Computed values

Q: What does PBEsol give for vanadium hopping between interstitial positions in 4H-silicon carbide in P6_3mc (path: the lowest for long-range travel within one plane, charge +2) (remark: the supercell may bias an open shell's anisotropy; not checked against measurements)?
A: The lowest principal value of the saddle's elastic dipole less the ground state's orientation average (positive if it expands the crystal) is -6.9 eV, the middle principal value of the saddle's elastic dipole less the ground state's orientation average (positive if it expands the crystal) is 3.8 eV and the highest principal value of the saddle's elastic dipole less the ground state's orientation average (positive if it expands the crystal) is 23.7 eV.